First-principles data

We ran PBEsol on r2SCAN geometries on the recoil ejection of H from the surface of F,H-passivated AlN(10$\bar{1}$0) (1 F per outermost Al, 1 H per outermost N) (0.93 nm² slab at 0 K, H launched along the outward normal from 0.64 Å below the top atom, 1 bond to substrate N) (remark: not checked against measurements) and found that its unrelaxed binding energy of H (cost of removal as a neutral atom, all atoms fixed) is 5.41 eV.